Formula, Symmetry, System, Method, Remark, Result
In6Ag2AuPd, P2, -, PBEsol, "doubtful: the k-mesh, or the interpolation on it, may be too coarse", DOS within ~0.2 eV of EF 0.347 states/eV per atom
AlCu2, Immm, -, OFR2, -, DOS within ~0.2 eV of EF 0.239 states/eV per atom; mean Fermi speed 10.35 10⁵ m/s
Mo6NbTaTi, P312, -, LDA, -, DOS within ~0.2 eV of EF 0.715 states/eV per atom
WRh2Al, P4/mmm, +2% biaxial strain in the (100) plane, vdW-DF-cx, -, DOS within ~0.2 eV of EF 0.352 states/eV per atom; mean Fermi speed 5.502 10⁵ m/s
InTi2N MAX phase, -, +1.5% (0001) biaxial strain, PBEsol, -, "DOS within ~0.2 eV of EF 0.590 states/eV per atom; E_strain 3.244 meV atom⁻¹; average in-plane normal stress (+ tensile, − compressive) 2.488 GPa"
AlPt2Ti, Fm-3m, -, HSE06, -, DOS within ~0.2 eV of EF 0.596 states/eV per atom; mean Fermi speed 5.267 10⁵ m/s
ordered Sr0.2Ca0.8Ag, P4/mmm, "(001) plane strained biaxially by +1%, remaining dimensions unchanged", optB88-vdW, doubtful, DOS within ~0.2 eV of EF 0.708 states/eV per atom
NiAl3, Pmmm, -0.8% biaxial strain in the (010) plane, r2SCAN, -, "DOS within ~0.2 eV of EF 0.387 states/eV per atom; mean Fermi speed 7.485 10⁵ m/s; E_strain 1.155 meV atom⁻¹; average in-plane normal stress (+ tensile, − compressive) -1.851 GPa"
MnMg6As2, P-62m, -, r2SCAN, -, DOS within ~0.2 eV of EF 0.380 states/eV per atom; spin polarisation near the Fermi level -78.81 %; maximum site-projected spin moment 4.032 Bohr magnetons
Ta5Os, Cmmm, -, r2SCAN, -, DOS within ~0.2 eV of EF 0.766 states/eV per atom
Al2CuInO5, P3m1, -, rev-vdW-DF2, -, DOS within ~0.2 eV of EF 0.573 states/eV per atom; spin polarisation near the Fermi level -29.97 %; maximum site-projected spin moment 0.091 Bohr magnetons
V2WC, Cmcm, at the lattice parameters of NbV2C, rev-vdW-DF2, -, DOS within ~0.2 eV of EF 0.517 states/eV per atom
PaAsSe, P4/nmm, -, r2SCAN, -, DOS within ~0.2 eV of EF 0.920 states/eV per atom; maximum site-projected spin moment 1.174 Bohr magnetons
Sn3PdP4, I-42m, -, optB86b-vdW, -, DOS within ~0.2 eV of EF 0.098 states/eV per atom
ordered Ta0.5Nb0.5Rh3, P4/mmm, -4.5% (001) biaxial strain, rSCAN, -, DOS within ~0.2 eV of EF 0.561 states/eV per atom
BaSrNb2O6, Imm2, on the lattice of BaSrTi2O6, PBEsol, -, DOS within ~0.2 eV of EF 0.210 states/eV per atom
WHf2, C2/m, -, PBEsol, -, DOS within ~0.2 eV of EF 0.922 states/eV per atom; Voigt–Reuss–Hill shear modulus 70.35 GPa; E_VRH 182.1 GPa; isotropic Poisson ratio (VRH) 0.294; longitudinal wave velocity of the polycrystalline aggregate 3.935 km/s; isotropic aggregate VS 2.125 km/s
Al4Co3Ag, P4/mmm, -, r2SCAN, -, DOS within ~0.2 eV of EF 0.457 states/eV per atom
ThSi2-type YSi2, I41/amd, -, r²SCAN+rVV10, -, DOS within ~0.2 eV of EF 0.405 states/eV per atom
SbAl4PAs4, Imm2, pressurized to 2 GPa, PBEsol, -, DOS within ~0.2 eV of EF 0.286 states/eV per atom
WHfTe4, Cm, -, r²SCAN+SOC, -, DOS within ~0.2 eV of EF 0.613 states/eV per atom
Sn2MoS3Se3, R3, -, optB88-vdW, -, DOS within ~0.2 eV of EF 0.291 states/eV per atom
Ti2PSn, P63/mmc, -, vdW-DF2, -, DOS within ~0.2 eV of EF 0.992 states/eV per atom; Voigt–Reuss–Hill shear modulus 37.60 GPa; E_VRH 98.48 GPa; single-crystal elastic constant C11 112.6 GPa; single-crystal elastic constant C12 70.17 GPa; single-crystal elastic constant C13 69.15 GPa
CoCu3Pt4, P4/mmm, -, LDA, -, DOS within ~0.2 eV of EF 0.899 states/eV per atom; spin polarisation near the Fermi level -22.38 %; maximum site-projected spin moment 1.931 Bohr magnetons
ReRh3As4, Pm, -2% (001) biaxial strain, vdW-DF-C09, -, DOS within ~0.2 eV of EF 0.488 states/eV per atom
AlTaTi2, P4/mmm, -, PBEsol, -, DOS within ~0.2 eV of EF 1.037 states/eV per atom; mean Fermi speed 3.355 10⁵ m/s; Voigt–Reuss–Hill shear modulus 55.02 GPa; E_VRH 145.2 GPa; single-crystal elastic constant C11 171.9 GPa; single-crystal elastic constant C12 135.4 GPa
Ga2ZnCuAu4, P4/mmm, -, MS2, -, DOS within ~0.2 eV of EF 0.289 states/eV per atom
IrB, Cmcm, "(010) plane strained biaxially by +3%, remaining dimensions unchanged", r2SCAN, -, "DOS within ~0.2 eV of EF 0.113 states/eV per atom; E_strain 41.50 meV atom⁻¹; average in-plane normal stress (+ tensile, − compressive) 18.03 GPa"
Ge3Se2S, Amm2, -1.6% (001) biaxial strain, r²SCAN+rVV10, -, "DOS within ~0.2 eV of EF 0.072 states/eV per atom; E_strain 3.457 meV atom⁻¹; average in-plane normal stress (+ tensile, − compressive) -1.449 GPa"
Rh5Cu2, Immm, on the lattice of Co5Cu2, PBEsol, -, DOS within ~0.2 eV of EF 0.940 states/eV per atom
PtCo4Nb, F-43m, -, TM, -, DOS within ~0.2 eV of EF 1.444 states/eV per atom; spin polarisation near the Fermi level -69.13 %; maximum site-projected spin moment 1.465 Bohr magnetons
Se, Pm-3m, -, PBEsol, -, DOS within ~0.2 eV of EF 0.499 states/eV per atom; mean Fermi speed 15.81 10⁵ m/s